r2SCAN predicts that La6Ir3Ge (P21/m) has a field gradient Vzz (Ge) of -2.28 ×10²¹ V/m², a field gradient's asymmetry (Ge) of 0.91, a quadrupole coupling size (Ge) of 10.8 MHz and a highest NQR line (Ge) of 1.68 MHz.